Q: What does r2SCAN+U give for Rb$_{2}$KMoO$_{4}$ in C2, no. 5?
A: The VB1–VB2 splitting in the spin channel of the VBM is 2.80 eV.

Task: estimate the r2SCAN+U result for Tutton salt Rb$_{2}$Mn(SeO$_{4}$)$_{2}$·6H$_{2}$O.
Answer: VB1–VB2 splitting in the spin channel of the VBM 0.00 eV and depth of the opposite-spin valence-band top below the VBM 1.86 eV

Q: What does r2SCAN+rVV10 give for TlMnScTe$_{3}$ in Cmcm, no. 63?
A: The VB1–VB2 splitting in the spin channel of the VBM is 0.05 eV.

Q: What does r2SCAN+U give for NaMgUCl$_{6}$ in P$\bar{3}$1c, no. 163?
A: The VB1–VB2 splitting in the spin channel of the VBM is 0.00 eV.

Task: estimate the r2SCAN+U result for Sr2NiMoO6 in P21/c.
Answer: VB1–VB2 splitting in the spin channel of the VBM 0.00 eV

Task: estimate the r2SCAN meta-GGA result for BiCu7O12 in Im-3.
Answer: VB1–VB2 splitting in the spin channel of the VBM 0.00 eV

Task: estimate the r2SCAN+rVV10 result for Rb$_{2}$PaUS$_{6}$ in Fm$\bar{3}$m, no. 225.
Answer: VB1–VB2 splitting in the spin channel of the VBM 0.00 eV

Task: estimate the r2SCAN meta-GGA result for Tl$_{2}$ZnPdF$_{6}$ in P4/mmm, no. 123.
Answer: VB1–VB2 splitting in the spin channel of the VBM 0.28 eV

Q: What does r2SCAN+U+rVV10 give for AgMnCl$_{5}$ in Cc, no. 9?
A: The VB1–VB2 splitting in the spin channel of the VBM is 0.15 eV.

Task: estimate the r2SCAN meta-GGA result for PdAuTeO6 in C2/c.
Answer: VB1–VB2 splitting in the spin channel of the VBM 0.00 eV

Q: What does r2SCAN+U give for Fe7(HPO4)4(PO4)2 in P-1?
A: The VB1–VB2 splitting in the spin channel of the VBM is 0.05 eV and the depth of the opposite-spin valence-band top below the VBM is 0.15 eV.

Task: estimate the r2SCAN+U+rVV10 result for Ni(NH$_{3}$)$_{2}$C$_{2}$O$_{4}$ in C2/c, no. 15.
Answer: VB1–VB2 splitting in the spin channel of the VBM 0.33 eV

Q: What does r2SCAN+U give for La$_{2}$MnFeO$_{6}$ in C2/m, no. 12?
A: The VB1–VB2 splitting in the spin channel of the VBM is 1.16 eV.

Q: What does r2SCAN meta-GGA give for SrAg$_{5}$F$_{8}$ in I$\bar{4}$m2, no. 119?
A: The VB1–VB2 splitting in the spin channel of the VBM is 0.03 eV.

Q: What does r2SCAN+U give for Ni(NO$_{3}$)$_{2}$ in Pmn2$_{1}$, no. 31?
A: The VB1–VB2 splitting in the spin channel of the VBM is 0.00 eV.

Task: estimate the r2SCAN+rVV10 result for Cs$_{3}$CePm$_{2}$S$_{6}$ in C2/m, no. 12.
Answer: VB1–VB2 splitting in the spin channel of the VBM 1.97 eV and depth of the opposite-spin valence-band top below the VBM 1.94 eV